ZrSi2 (Cmcm), Si on Zr's site paired with one Zr vacancy by r²SCAN (remark: this method missed its lab check on diffusion in compounds) -> E_f,eff (300 °C, stoichiometric composition) 2.80 eV
Ir(C2H4)(CO)3 adsorbed on Ir(111) by RPBE//rev-vdW-DF2 (remark: the same calculation in rev-vdW-DF2 missed its lab check; a ligand is bound by another atom than usual; some starts fell apart, so it may be short-lived) -> reaction energy to form it from solid iridium and gaseous CH4, H2O and H2 6.68 eV
gas-phase oxidative addition Rh(acac)(CO) + N2H4 → Rh(acac)(NH2)2(CO), acac: acetylacetonate by r2SCAN-D4//ωB97X-D3(BJ) (remark: the same calculation in ωB97M-V missed its lab check on transition metals' reaction enthalpies) -> ΔH_r(T = 298 K) -151.2 kJ mol⁻¹
amorphous In-Ga-Zn oxide (In:Ga:Zn = 1:1:2), O atom (neighbours Zn at 1.97 Å (which has 4 O), Zn at 2.01 Å (3 O), Zn at 2.03 Å (4 O), In at 2.17 Å (6 O); 3.1 Å from the defect) at an O vacancy (charge 0; the missing O was bonded to 1 Ga and 2 Zn; nearest metals Ga at 1.5 Å, Zn at 1.6 Å, Zn at 2.0 Å, Zn at 3.5 Å and Zn at 3.6 Å) by LAK with a full core hole on r2SCAN geometries (remark: such values missed their lab check; a learned potential made the glass) -> O K-edge NEXAFS onset shift referenced to the same atom without the defect -0.41 eV, O K-edge XANES centroid shift (same atom, with defect minus without) 0.05 eV
MeSH adsorbed on Ru(0001), with a full layer of H in fcc hollows, 0.99 intact molecules per nm² by rev-vdW-DF2 -> shortest bond from adsorbate S to surface Ru 2.79 angstrom
β-Si3N4(10-10) after N → 3 F substitution at 1.5 sites/nm² on the clean surface, reaction N(surface) + 3 HF(g) → 3 F(surface) + NH3(g), 1.32 nm² surface cell by RPBE//r2SCAN+rVV10 (remark: not checked against measurements; a rebuilt layer, which a real surface needn't reach) -> average ΔE of reaction over the coverage range from zero to the present coverage -6.92 eV, average reaction energy from 0.8 per nm² to this coverage -5.26 eV
Al0.5Ga0.5N coherently grown on (0001)-oriented GaN, Ga atom (bonded to 4 N at 1.94 to 1.96 Å; 6.2 Å into the GaN from the interface at the Ga face (0001) of GaN) in a stack by HSE06 (remark: one small model of the interface; the alloy is an ordered stand-in) -> q_IAO(Ga) in the ground state 0.85 e
gas-phase dissociation Cu(nacnac)(CO) → Cu(CO) + nacnac, nacnac: N,N'-dimethyl-2,4-pentanediiminato by ωB97M-V//ωB97X-D3(BJ) (remark: not checked against measurements) -> ΔE_diss(0 K) 4.39 eV